Calculations on Al<sub>6</sub>Co<sub>5</sub>Fe<sub>5</sub>Si<sub>4</sub> in I-4 (element: Fe) with r²SCAN, calibrated yield an isomeric shift of the ⁵⁷Fe Mössbauer line of 0.23 mm/s.